Computed values

With GGA-PBE, we obtain for the (11-20) surface of LaY (space group R3m) (3.7 Å film) a mean nearest-neighbor separation of 3.436 Å, a film thickness (nucleus to nucleus) of 2.226 Å and a minimum interatomic distance of 3.351 Å.
Calculations on a two-dimensional (2D) nanosheet of Bi1 Ge1 Sb1 Te4 (space group R3m) (1 layer thick) with rev-vdW-DF2 yield an ionization potential of 5.21 eV.
Calculations on substitutional aluminum on the silicon site in Ge1 N2 O1 Si1 (space group Cm) (1/6 substitution) with GGA-PBE yield an a of 5.717 Å, a b lattice parameter of 9.252 Å, a c-axis length of 5.077 Å, an average distance from the dopant site to its 4 nearest neighbors of 1.831 Å and a volume change per atom of 2.610 %.
With GGA-PBE, we obtain for Si4 Ta1 Ti1(110) (space group F222) (6.3 Å slab) a density of states N(E) averaged over approximately E<sub>F</sub> ± 0.2 eV of 0.657 states/eV per atom.